Crystal	System	Theory	Remark	Adsorption energy for molecular (undissociated) adsorption, negative if favourable [eV]
SiOCH model surface of methylated a-SiO2 (2.8 Si-CH3/nm², 1.4 OH/nm²)	H2 adsorbed on a full inhibitor layer of hexamethyldisilazane (bound by SiMe3(NHSiMe3) + H* → SiC3H9* + SiC3H11N; 0.7 per nm²), 1.45 nm² of surface per supercell	r²SCAN+rVV10	this method missed its lab check on layers' densities and losses; one patch of a glass that a learned potential made; the slab may have a lower form	-0.07